Simulation summary

monoclinic InGaS2Te (Cc, no. 9); r²SCAN; average nearest-neighbor distance around Ga (CN = 4): 2.390 Å; average nearest-neighbor distance around In (CN = 4): 2.576 Å
triclinic BaAlGaO4 (P1, no. 1); GGA-PBEsol; average nearest-neighbor distance around Ga (CN = 4): 1.841 Å